* hexagonal Al1 C2 Sb1 Zr4(11-20) surface in P-6m2, 5.0 Å film: PBEsol DOS near E_F (about ±0.2 eV) 0.659 states/eV per atom
* orthorhombic Cr1 V2 W1 in Imm2: RPA@r2SCAN ΔH_mix relative to V3W (Immm) and Cr3W (Immm) -27.58 meV atom⁻¹
* InGeTe3 in P-31m, sheet, 2 layers: HSE06+D3(BJ) (remark: doubtful) conduction-band effective mass 0.33 m_e
* In3Ga3As2Sb4 in P3m1, neutral In vacancy (site 1 of 3), 36-atom cell, from the pure elements: PBEsol defect formation energy 1.34 eV
* BaZnSn in P63/mmc, (11-20) surface, 7.0 Å film: r²SCAN mean nearest-neighbor separation 2.909 Å, vertical distance between the film's topmost and bottommost nuclei 5.020 Å, closest atom–atom distance 2.580 Å
* tetragonal Al4 Mn3 in I4/mmm: PBEsol DOS near E_F (about ±0.4 eV) 0.673 states/eV per atom, degree of spin polarisation around E_F -34.58 %, maximum atom-resolved spin moment 0.942 μB
* Sr2MnBiO6 in C2/m: HSE06 magnetic moment per atom 0.36 μB/atom
* trirutile Ta2VO6: r2SCAN+rVV10 (remark: not the ground state) maximum atom-resolved spin moment 2.192 μB
* orthorhombic Cs1 Gd1 Te3 Zn1 in Cmcm, neutral Xe_i, 36-atom cell: r²SCAN total magnetic moment per cell 42 μB, maximum atom-resolved spin moment 7.045 μB
* monoclinic Cl3 Li1 Zn1 in C2/m, sheet, 1 layer: HSE06+D3 mean nearest-neighbor separation 2.307 Å, z_max − z_min of the atomic positions 8.281 Å, lattice parameter along the a axis 3.646 Å, length of lattice vector b 12.53 Å
* CaW2B6 in Immm: r²SCAN DOS near E_F (about ±0.4 eV) 0.266 states/eV per atom
* tetragonal Ge1 Si7 Ta1 W3 in P4mm: SevenNet-l3i5 (machine-learned potential) bulk elastic modulus 214 GPa